First-principles data

* o-HfO2 (Pca2_1), Ta_Hf–H_i pair, charge -3, spin 1/2, about C1 symmetry, nucleus: Hf with 8 O at 2.03 to 2.61 Å, 3.65 Å from the atom with the most spin: PBEsol on HSE06 geometries (remark: hardly checked against measurements for such a metal; the electron may be partly the host's own; the isotropic part lacks core polarization) A_iso(¹⁷⁷Hf) 20.4 MHz, ¹⁷⁷Hf anisotropic hyperfine parameter b (A∥ = a + 2b) 0.53 MHz